We ran LAK on r2SCAN geometries on an O atom (bonded to 2 In and 1 Ga; to 2 In, 1 Ga and 1 Zn without the defect; 3.21 Å from the defect) at an O vacancy holding one H (charge -1; as H on metal; the missing O was bonded to 1 In and 3 Zn; nearest metals Zn at 1.7 Å, In at 2.0 Å, Zn at 2.3 Å, Zn at 3.1 Å and Zn at 3.2 Å) in amorphous InGaZnO4 of low density (4.75 g/cm³) (remark: such values missed their lab check; a learned potential made the glass; it may ionize in a larger cell; metals trap two of the electrons, and in HSE06 such forms are almost never as stable as charge +1) and found that its ¹⁷O C_Q is 4.38 MHz.